First-principles data

Sc₇Sn₂Te₂ in Imm2 was studied in BEEF-vdW, where its DOS within ~0.4 eV of EF equals 1.151 states/eV per atom.
Within r²SCAN+SOC, the (1 0 0) surface plane of Au₃InSb₂ in I4/mmm (4.0 Å film) (remark: doubtful: it includes the strain energy of another functional's geometry) is found to have a surface energy of 0.5 J m-2.
Within mBEEF, TiPd₄ in I4/m is found to have a DOS within ~0.2 eV of EF of 0.973 states/eV per atom.
SrCuAs in P-6m2 was studied in r²SCAN+SOC, where its cell volume per atom equals 22 A^3/atom.
Yb₆O₆SeS₂ in P-31m was studied in HSE06, where its D_calc equals 9.102 g/cm^3, its mean nearest-neighbour (NN) spacing equals 2.325 Å, its cell parameter a equals 6.418 Å, its cell length c equals 6.532 Å, its Se–neighbour distance averaged over the 6 closest atoms equals 2.859 Å and its S–neighbour distance averaged over the 6 closest atoms equals 2.840 Å.
Within PET-OMat-S (machine-learned potential), Br(Pd) (q = 0) in K₅PdO₂Br in P4/mmm (36-atom cell, from the pure elements) is found to have a formation energy of -0.4 eV.
Within PET-OMat-S (machine-learned potential), Ba₂CrO₃F in P4/nmm is found to have a cell volume per atom of 16 A^3/atom.
Within PBEsol+DMFT, Ge(P) (site 2 of 2) in Cu₃P₂O₈ in R3 (1 in 4) (remark: not the ground state) is found to have a largest lasting magnetic moment of any d shell in the paramagnetic regime of 0.883 μ_B and a largest instantaneous d-shell magnetic moment of 0.953 μ_B.
Sb substituting for As in La2AsSe in I41/amd (1 in 8) was studied in r²SCAN+SOC, where its DOS within ~0.4 eV of EF equals 0.421 states/eV per atom.
The (11-20) surface plane of Ru₅Co₂ in R-3m (6.6 Å film) was studied in r2SCAN (remark: doubtful: it includes the strain energy of another functional's geometry), where its surface energy equals 2.7 J m-2.
CdMgZnO3 in Cmc21 was studied in HSE06, where its calculated energy band gap equals 2.3 eV.
Within PBEsol+D3(BJ), the (10-11) surface plane of MgBe₂P₂ in P-3m1 (14.0 Å film) is found to have a calculated min. direct gap of 1.609 eV.
Within PBEsol, the (10-10) surface plane of La₃RhAl₃Sn₂ in P-62m (6.4 Å film) is found to have an E_vac − EF of 3.4 eV.
Within PET-OMat-S (machine-learned potential), V(Ti) (q = 0) in TiPdNi₄ in F-43m (24-atom cell, from the pure elements) is found to have a formation energy of 4.5 eV.
Within r²SCAN+rVV10+SOC, Sᵢ (q = 0) in CuSbSnS₄ in Imma (28-atom cell, from the pure elements) is found to have a formation energy of 1.0 eV.
Within r2SCAN, Ti6TeSe in Pm-3 is found to have a DOS within ~0.4 eV of EF of 1.250 states/eV per atom and a ΔE_mix vs. Pm-3n Ti₃Te and Pm-3n Ti₃Se of 15.28 meV per atom.
Within SCAN+rVV10, SrIr₂Si₂ in P4/nmm (remark: doubtful: it includes the strain energy of another functional's geometry) is found to have a formation energy of -0.9 eV atom⁻¹.
The (0 0 1) surface plane of CoGa₂ in Cmcm (22.4 Å film) was studied in PBEsol, where its DOS within ~0.2 eV of EF equals 0.467 states/eV per atom.
A (100) film of Ta2WB2 (about 12 Å thick (on the ordered crystal's own axes), with Nb for the outermost Ta) was studied in HSE06, where its E_vac − EF equals 4.0 eV.
Li(Ag) in Co₂AgCu₂ in R-3m (1 in 7) was studied in r2SCAN, where its DOS within ~0.4 eV of EF equals 0.529 states/eV per atom, its spin polarization around the Fermi energy equals -50.71 %, its cell spin magnetic moment equals 25.21 μ_B and its maximum local spin moment equals 1.929 μ_B.
Within PET-OMat-S (machine-learned potential), Ni substituting for Cr in WMoCrC3 in P-6 (1 in 6) is found to have an energy of substitution of 2.2 eV.
Within HSE12s, the (100) surface of K2NaNbO4 in I-4 (8.6 Å film) is found to have a calculated energy band gap of 4.7 eV.
Within HISS, a 2D sheet of ordered Hf₀.₅Zr₀.₅STe in Cm (2 layers) is found to have a calculated energy band gap of 0.6 eV.
Cd(Cu) in YCuSnS₃ in Ama2 (1 in 6) was studied in BEEF-vdW (remark: doubtful: it includes the strain energy of another functional's geometry), where its energy of substitution equals 1.4 eV.